Computed values

We ran r2SCAN ΔSCF on r2SCAN+rVV10 geometries on a surface Ir atom (bonded to 9 Ir, and to Cl of the adsorbate; 1.2 Å below the adsorbate-free surface's top heavy atom; one of 2 alike) beside intact adsorbed WOCl4 on Ir(111) surface with a 1/4 ML (2×2) oxygen overlayer in fcc hollow sites (θ = 0.98 nm⁻²) (remark: its lab check passed, but had no case like this; partly dissociated, with a bond stretched by over 18%; at best metastable, as a reacted form is lower; a bond of the surface opens) and found that its Ir 4f7/2 BE (vs. E<sub>F</sub>, one-point calibration to experiment) is 60.52 eV, its Ir 4f7/2 chemical shift referenced to the substrate's own Ir 4f7/2 line is -0.29 eV, its initial-state term of ΔE<sub>B</sub>(Ir 4f7/2) relative to the substrate line is -0.33 eV and its screening component of the substrate-referenced iridium 4f7/2 binding-energy shift is 0.04 eV.